{"formula": "amorphous InGaZnO_x (In/Ga/Zn molar ratio 1/1/4)", "case": "Zn atom (bonded to 4 O; to 5 O without the defect; 2.39 Å from the defect) at an O vacancy (charge +2; the missing O was bonded to 2 In and 2 Zn; nearest metals Zn at 2.4 Å, In at 2.4 Å, In at 2.4 Å, Zn at 2.9 Å and Zn at 3.4 Å)", "xc": "DFT (r2SCAN)", "remark": "not checked against measurements; a learned potential made the glass; without the cell's charged background, about 0.2 eV higher per unit of positive charge; with the core hole its sign may differ", "ΔE_B(Zn 1s, initial state) with respect to the pristine-film Zn average [eV]": 0.18, "defect-induced initial-state shift in the Zn 1s binding energy of the same atom [eV]": 0.50}
{"formula": "interstitial O in the subsurface of Si-terminated C54-TiSi2(111)", "case": "axes a < b < c, the most weakly bound atom of an adsorbed layer of 4.4 O atoms/nm² (3 per cell), with the others left on the surface, most stable site up to 2.15 Å deep", "xc": "BEEF-vdW on rescaled rev-vdW-DF2 geometries", "remark": "the same calculation in rev-vdW-DF2 missed its lab check on pure metals; the clean surface is partly reconstructed; metastable, as a structure with a displaced host atom lies lower", "energy relative to the O adatom [eV]": 1.37}
{"formula": "bare Ru(0001) surface", "case": "N atom (bonded to O, and to 3 Ru of the surface) of intact adsorbed NO, coverage = 0.99/nm2", "xc": "r²SCAN ΔSCF on r²SCAN+rVV10 geometries", "N 1s core-level binding energy relative to E_F (calibrated against one experimental peak) [eV]": 399.78}
{"formula": "tungsten disilicide", "sg": "I4/mmm", "case": "C11b lattice, shear plane (110), shear direction [1-11], 4 GPa isotropic pressure maintained, all other σ_ij relaxed, σ and ε taken from the pressurized state", "xc": "RPBE", "remark": "not checked against measurements", "τ_ideal (true shear stress, first peak) [GPa]": 27.8, "engineering shear strain γ at the ideal shear strength [%]": 24.5}
{"formula": "BaZn2Sn2", "sg": "P4/nmm", "case": "at the r2SCAN equilibrium geometry", "xc": "PBEsol + Boltzmann transport with a constant mean free path", "remark": "not checked against measurements", "three-axis-averaged transverse orbital Δρ/ρ(0) at Bℓ = 100 T nm (ℓ the mean free path) [%]": 4.9, "three-axis-averaged transverse orbital Δρ/ρ(0) at Bℓ = 1000 T nm (ℓ the mean free path) [%]": 120, "orbital Δρ_∥/ρ_0 averaged over three axes at Bℓ = 100 T·nm [%]": 2.5, "orbital Δρ_∥/ρ_0 averaged over three axes at Bℓ = 1000 T·nm [%]": 22}
{"formula": "(100)-oriented CaO with a clean surface", "case": "reaction Ca(acac)2* + 2 H* (on O) → Ca vacancy holding 2 H + Ca(acac)2(g) at a top Ca atom (originally bonded to 5 O), surface unit cell of 1.37 nm²", "xc": "ωB97M-V//r²SCAN+rVV10", "remark": "not checked against measurements", "energy to desorb the etch product [eV]": 3.97}
{"formula": "Ca-alloyed SrTiO3 perovskite with 4 Ca on the Sr sublattice per 8 formula units", "case": "single SQS, (001) film under 0% biaxial strain, space group Pm, pseudocubic axes a ≤ b", "xc": "DFT (LDA)", "remark": "not checked against measurements; the perovskite cell's tilts and polarity may come from its cation order; for one orientation of the dopants; the cell is polar, so this may be a frozen ferroelectric's response; omits the quantum motion that keeps real SrTiO3 non-polar; includes local shifts around the defects", "ionic polarization P_ion (nominal charges) [μC/cm2]": 23.6}
{"formula": "Ru substituting for Al at the Σ5 (310)[001] symmetric tilt grain boundary in RuAl with the CsCl structure", "case": "antisite areal density 1/0.84 nm⁻²", "xc": "RPBE", "remark": "not checked against measurements", "Rice-Wang change in cleavage energy per antisite atom, negative when the antisite atom embrittles, with the atom at its minimum-energy site on either fracture surface [eV]": 0.69}
{"formula": "low quartz (silica)", "case": "substitutional nitrogen on the oxygen site, charge 0, spin 1/2, about C1 symmetry, nucleus: O with 2 Si at 1.61 Å, 2.66 Å from the atom with the most spin", "xc": "r²SCAN on HSE06 geometries", "nuclear quadrupole coupling constant of ¹⁷O [MHz]": -4.92, "spin density integrated over the atom's Voronoi cell [electrons]": 0.031}
{"formula": "monoclinic zirconia", "case": "substitutional tellurium on the oxygen site, O site, CN = 4 (Zr), d_avg = 2.21 Å, M = 0 μB (q = +4), 1 μB (q = +3)", "xc": "DD-r²SCAN", "remark": "it has rearranged away from the named sites; one charge is never the lowest (negative U); an unsure charge correction; the host also self-traps holes; such barriers missed their lab check, and real ones can be far lower", "classical activation energy for hole capture at charge +3, from the CC diagram [eV]": 0.63, "E_b (Marcus), hole capture, q = +3 [eV]": 0.61}
{"formula": "Ge–Ge bond oxidation by H2O2 in water (GeH(GeH3)(SiH3)-GeH3 cluster model of SiGe)", "case": "oxidation by a one-step mechanism, 1 mol dm⁻³ etchant, 3 explicit water molecules added", "xc": "PBE0-D3(BJ)/SMD//B3LYP-D4", "remark": "this method missed its lab check", "ΔG of the reactant complex vs. separated reactants (25 °C) [kJ mol⁻¹]": 24.9, "Gibbs energy of the transition state relative to the separated reactants (2 Ge-O bonds form, Ge-Ge breaks, O-O breaks and H transfer, 25 °C) [kJ/mol]": 157.0, "ΔG_PC relative to isolated reactants (T = 25 °C) [kJ mol⁻¹]": -303.9}
{"formula": "amorphous InGaZnO_x (In/Ga/Zn molar ratio 1/4/1)", "case": "Ga atom (bonded to 4 O; 2.46 Å from the defect) at interstitial H (charge +1; as a hydroxyl; nearest metals Ga at 2.5 Å, In at 2.7 Å, Ga at 2.8 Å, In at 3.1 Å and Ga at 3.2 Å)", "xc": "DFT (r2SCAN)", "remark": "not checked against measurements; a learned potential made the glass; without the cell's charged background, about 0.2 eV higher per unit of positive charge; with the core hole its sign may differ", "ΔE_B(Ga 1s, initial state) with respect to the pristine-film Ga average [eV]": 0.58, "defect-induced initial-state shift in the Ga 1s binding energy of the same atom [eV]": 0.33}
{"formula": "*CHCC + *O → *CCC + *OH on Mo(111)", "xc": "rev-vdW-DF2", "C-H bond length in the transition state (breaking bond) [Å]": 1.42, "TS H···O distance (bond formation) [Å]": 1.22, "imaginary frequency of the transition state (magnitude, rigid slab) [cm⁻¹]": 1408, "Bader charge on the adsorbate in the transition state (net) [e]": -2.33, "change in forward activation energy on including zero-point energy [eV]": -0.13}
{"formula": "silicon", "case": "niobium interstitial, charge-state-specific ground-state geometry", "xc": "hybrid DFT (HSE06)", "Ω_rel at q = 0 [Å3]": 7.1, "rate of change of formation energy with (001) in-plane biaxial tensile strain at charge 0 [meV/%]": -55, "strain sensitivity of the defect formation energy under [110] uniaxial tensile stress, signed minimum over orientations (q = 0) [meV/%]": -31, "strain derivative of the defect formation energy for uniaxial stress along [110] (tensile strain positive), charge state 0, maximum over defect orientations [meV/%]": -21}
{"formula": "2×1-reconstructed Si(001) with a single atomic layer of Ge at the surface, otherwise H-saturated", "case": "reaction GeH2* → Ge* + H2(g) (elimination from an adsorbed fragment; the group's H leaves with one of its own H atoms) bridging neighbouring atoms of two dimers in one row (Ge and Ge), surface cell area 2.36 nm²", "xc": "r²SCAN+rVV10", "remark": "not checked against measurements; a lower path may exist", "forward activation energy [eV]": 1.63, "reverse barrier height with respect to the products in their adsorbed state [eV]": 1.09}
{"formula": "gas-phase ion-pair formation e⁻ + FeCp(SiH3)(CO)2 → FeCp(CO)2⁺ + SiH3⁻ + e⁻", "xc": "ωB97M-V//ωB97X-D3(BJ)", "remark": "not checked against measurements; the double hybrid and the other functionals disagree", "thermochemical reaction threshold ΔE(0 K) [eV]": 7.87}
{"formula": "an isolated pair of neutral F and S atoms", "case": "lowest electronic state found, relative to the separate atoms", "xc": "scalar-relativistic Hartree-Fock", "remark": "not checked against measurements", "interatomic potential energy U(r) at r = 0.35 Å [eV]": 955.2, "interatomic potential energy U(r) at r = 0.4 Å [eV]": 686.1, "interatomic potential energy U(r) at r = 0.45 Å [eV]": 512.2, "interatomic potential energy U(r) at r = 0.5 Å [eV]": 395.4, "interatomic potential energy U(r) at r = 0.6 Å [eV]": 240.9, "interatomic potential energy U(r) at r = 0.7 Å [eV]": 134.3}
{"formula": "InGaZnO4 in the amorphous phase", "case": "O atom (bonded to 1 In, 1 Ga and 2 Zn; 3.00 Å from the defect) at an O vacancy (charge 0; the missing O was bonded to 1 In, 2 Ga and 1 Zn; nearest metals In at 1.6 Å, Zn at 2.0 Å, Ga at 2.3 Å, Ga at 2.5 Å and Ga at 2.8 Å)", "xc": "DFT (r2SCAN)", "remark": "not checked against measurements; a learned potential made the glass; with the core hole its sign may differ", "ΔE_B(O 1s, initial state) with respect to the pristine-film O average [eV]": 0.71, "defect-induced initial-state shift in the O 1s binding energy of the same atom [eV]": 0.12}
{"formula": "isolated neutral Ti–Se atom pair", "case": "lowest state found, classical two-body scattering using the repulsive portion of V(R), COM collision energy", "xc": "scalar-relativistic r²SCAN", "remark": "not checked against measurements", "diffusion cross-section Q⁽¹⁾ at E = 100 eV [Å²]": 3.89, "diffusion cross-section Q⁽¹⁾ at E = 300 eV [Å²]": 2.36, "diffusion cross-section Q⁽¹⁾ at E = 1000 eV [Å²]": 1.18, "diffusion cross-section Q⁽¹⁾ at E = 3000 eV [Å²]": 0.585}
{"formula": "N vacancy with added 2 H near the interface of Si3N4 on Si(001)", "case": "in the silicon, 0.1 Å away from interface 1", "xc": "HISS", "remark": "one site in one model; one charge is only metastable; the same calculation in HSE06 missed its lab check", "0/-1 CTL with respect to the VBM of Si [eV]": 1.57}
{"formula": "S_Mo point defect in suspended monolayer 2H-MoS2", "xc": "r²SCAN+rVV10", "remark": "not checked against measurements", "formation energy when neutral (from α-S and bcc Mo) [eV]": 6.52, "defect formation energy in the neutral charge state, Mo-rich limit [eV]": 7.91, "defect formation energy in the neutral charge state, S-rich limit [eV]": 3.75}
{"formula": "antipolar orthorhombic (Pbca) Hf0.5Zr0.5O2 doped with 9.38 cat.% Ti", "case": "zero stress, one Zr15Hf14Ti3O64 special quasirandom structure (SQS)", "xc": "r²SCAN+rVV10", "remark": "not checked against measurements", "energy relative to the polar orthorhombic Pca2_1 phase [meV per formula unit]": -10.2}
{"formula": "H interstitial in amorphous In-Ga-Zn-O (In:Ga:Zn = 5:1:6)", "case": "model 5 (162 atoms/cell)", "xc": "DD-PBE0", "remark": "a learned potential made the glass; not checked against measurements", "level depth E_C − ε(+1/-1) with each charge at its own most stable site (charge -1 limited to the hydride form) [eV]": -0.51, "energy of the conduction band minimum relative to the (+1/-1) transition level, between each charge state's most favourable site [eV]": -0.27}
{"formula": "sinoite (disilicon dinitride oxide)", "case": "substitutional copper on the silicon site, charge +1, spin 2, about C1 symmetry, nucleus: Si with 1 O at 1.61 Å and 3 N at 1.71 to 1.74 Å, 3.15 Å from the atom with the most spin, mean of 2 alike", "xc": "r²SCAN on HSE06 geometries", "remark": "the isotropic part lacks core polarization", "isotropic hyperfine constant a(²⁹Si) [MHz]": 7.60, "axial spin-dipolar term b of the ²⁹Si A-tensor (A∥ = a_iso + 2b) [MHz]": -0.25}
{"formula": "surface reaction HCN(ad) → CH(ad) + N(ad) on the Si termination of tetragonal MoSi2(112) in the presence of preadsorbed Si (16.9 atoms per nm²)", "case": "1.24 nm² surface supercell", "xc": "optB88-vdW//rev-vdW-DF2", "remark": "not checked against measurements; the surface itself rearranges; the layer rearranges into a lower form than its reference; the layer has a lower arrangement that the search missed", "reaction energy E_rxn, non-interacting separate adsorbates [eV]": -0.43}
{"formula": "gas-phase reaction cyclo[C(CH2CH3)CH2CH2CH2CH2CH] → cyclo[C(CH2)CH2CH2CH2CH2CH] + CH3", "xc": "a collision-limit estimate on r²SCAN-D4//PBE0-D3(BJ) with Lindemann falloff", "remark": "not checked against measurements", "log10 of the upper limit to the rate constant in s⁻¹ at 300 °C in 100 Pa of N2": -6.0}
{"formula": "appearance of F⁺ from gaseous SiF3(SH) under electron impact (co-products: SiF2(SH) + 2 e⁻)", "xc": "PBE0-D3(BJ)//ωB97X-D3(BJ)", "remark": "not checked against measurements", "thermochemical reaction threshold ΔE(0 K) [eV]": 24.01}
{"formula": "gaseous SiH(NMe2)", "case": "name: (dimethylamido)hydridosilicon", "xc": "ωB97M-V//ωB97X-D3(BJ)", "remark": "not checked against measurements", "vertical ionisation energy (VIE) [eV]": 8.46, "adiabatic IP [eV]": 8.10}
{"formula": "interstitial H near the interface of amorphous Al2O3 on β-Ga2O3(-201)", "case": "host a-Al2O3, depth from interface 2: 1.1 Å, bonded neighbors: 1 O at q = +1, 1 Ga at q = -1", "xc": "HISS", "remark": "one site in one model; the H stays a proton, with its electrons on the stack's own atoms; the same calculation in HSE06 missed its lab check", "spacing of the (q/q−1) and (q+1/q) charge transition levels, U_eff = ε(q/q−1) − ε(q+1/q), at q = 0 [eV]": -2.67}
{"formula": "surface reaction NH3_ads + Cl_ads → NH2_ads + HCl_ads on Ru/Si-terminated CsCl-structure RuSi(110)", "xc": "rev-vdW-DF2", "remark": "this method missed its lab check", "E_a relative to separately adsorbed reactants [eV]": 1.32}
{"formula": "W(110) surface carrying 10.6 adsorbed chlorine atoms per nm², with no termination before adsorption", "case": "removal of one surface atom as WCl5(g), surface unit cell of 0.85 nm²", "xc": "RPBE//r²SCAN+rVV10", "remark": "not checked against measurements; an upper bound", "minimum removal energy over the sites sampled, any ligands coming from the surface [eV]": 4.19}
{"formula": "the gas-phase dissociative electron attachment e⁻ + As(SiH3)2 → As(SiH3) + SiH3⁻", "xc": "PBE0-D3(BJ)//ωB97X-D3(BJ)", "remark": "not checked against measurements", "thermochemical reaction threshold ΔE(0 K) [eV]": 1.35}